Simulation summary

r2SCAN+rVV10 gives monoclinic Ni$_2$SeTe$_2$V [P2$_1$/m] a volume of 21.3 Å3/atom. HSE06 predicts that orthorhombic CdHgOSe [Pca2$_1$] has a calculated VBM–CBM gap of 0.25 eV. r2SCAN gives B2 HfRu [Pm-3m] a plasma energy of 4.26 eV, a Fermi-surface rms average of v$_F$ of 8.34 ×10⁵ m/s and a bulk resistivity × electron mean free path of 23.0 ×10⁻¹⁶ Ω m². HSE06 gives Li2PbPuS4 [P2/m] a calculated E$_g$^dir of 0.86 eV. r2SCAN predicts that K2Se2O5 [P1] has an effective mass of electrons of 2.70 m_0. r2SCAN+rVV10 predicts that BaAg2BiSb [P4/nmm] has a N_5d(E$_F$) of Ba in states/(eV·Ba atom) of 0.20, a N_4d(E$_F$) of Ag in states/(eV·Ag atom) of 0.069, a N_6s(E$_F$) of Bi in states/(eV·Bi atom) of 0.038, a N_6p(E$_F$) of Bi in states/(eV·Bi atom) of 0.48, a N_5s(E$_F$) of Sb in states/(eV·Sb atom) of 0.009 and a N_5p(E$_F$) of Sb in states/(eV·Sb atom) of 0.43. r2SCAN+U predicts that spinel In$_2$MnO$_4$ has a B/G of 2.71, a compressional wave velocity of 5.97 km/s, a speed of sound (transverse waves) of 2.97 km/s, a Debye velocity of 3.33 km/s, a θ$_{Debye}$ of 420 K and a lower limit of lattice thermal conductivity of 1.2 W/(m K). r2SCAN gives Mg2RhGa6 [P-3m1] an absorption cross section per unit volume of a small sphere in water from 400 to 700 nm of 11 μm²/μm³ and an absorption cross section per unit volume of a small sphere in water from 700 to 1350 nm of 3.1 μm²/μm³. r2SCAN gives orthorhombic AsCa$_2$HgP [Cmc2$_1$] a ΔE$_{hull}$ of 17 meV/atom, an E$_{coh}$ of 3.19 eV per atom, a mass density of 5.23 g cm⁻³ and a ΔH$_f$ (incl. SOC) of -1.030 eV per atom. r2SCAN gives orthorhombic BaLaPt$_{10}$ [Pmmm] a Pt 5d electron count per atom (filled states) of 9.0 and a centre of gravity of the occupied Pt 5d states with respect to the Fermi energy of -3.18 eV. r2SCAN gives monoclinic CoP$_4$Ru [P2/m] an elastic stiffness C11 of 391 GPa, an elastic stiffness C12 of 143 GPa, an elastic stiffness C13 of 90.6 GPa, an elastic stiffness C22 of 267 GPa, an elastic stiffness C23 of 55.1 GPa and an elastic stiffness C33 of 469 GPa. HSE06 gives trigonal F$_6$LiMgW [P-31c] a largest magnitude of the magnetisation integrated over one W-centred atomic sphere of 1.51 Bohr magnetons. r2SCAN+rVV10 predicts that orthorhombic RbScSe$_3$Zn [Cmcm] has an effective mass of electrons of 0.98 m_0. r2SCAN predicts that LaYPtZn [Amm2] has a Pt 5d electron count per atom (filled states) of 9.0, a centre of gravity of the occupied Pt 5d states with respect to the Fermi energy of -3.40 eV, a Zn 3d electron count per atom (filled states) of 9.9 and a centre of gravity of the occupied Zn 3d states with respect to the Fermi energy of -7.41 eV. r2SCAN+rVV10 gives FrAuUTe3 [Cmcm] a ΔE$_{hull}$ of 0.0 meV/atom and a mass density of 8.01 g cm⁻³. r2SCAN+rVV10 gives orthorhombic Br$_5$CuGeK$_2$ [Cmc2$_1$] a magnitude of C$_Q$(Ge) of 18.2 MHz and a max. NQR freq. (Ge) of 3.02 MHz.